Compound  Symmetry  Case  Method  Remark  Formation energy E$_{f}$ [eV]
Ag3 Al1 Ca2 Ga4  P$\bar{4}$m2  neutral Ag vacancy (V$_{Ag}$) (5-fold site), vs. pure elements, 30 atoms/cell  DFT-LDA  doubtful: it includes the strain energy of another functional's geometry  1.15